Computed values

compound, space group, system, method, remark, electron affinity (EA) [eV]
ordered MoS₁.₅Te₀.₅, P2₁/m, "sheet, 2 layers", r2SCAN+rVV10, -, 4.89
ordered GaTe₀.₅Se₀.₅, R3m, "sheet, 1 layer", HSE06@PBE, doubtful, 3.51
GaAlN2, P3m1, "(11-20) surface, 6.3 Å film", HSE06@PBE, -, 3.20
CCsNS (100) surface, Pnma, 11.9 Å film, HSE06@PBE, -, 1.12